DFT-LDA run on WOBr2I2 [P1] (remark: doubtful: it includes the strain energy of another functional's geometry) finished: total-energy difference E − E(ordered C2/m) = 7.309 meV atom⁻¹